Calculated properties

Task: estimate the HSE result for S on O's site in amorphous Ta2O5 (mean over sites) (remark: this method failed its lab check; a learned potential made the glass).
Answer: transition level above valence band (+2/+1) 2.77 eV, transition level below conduction band (+2/+1) 2.11 eV, transition level above valence band (+1/0) 1.90 eV, transition level below conduction band (+1/0) 2.99 eV, transition level above valence band (0/-1) 4.48 eV and transition level below conduction band (0/-1) 0.41 eV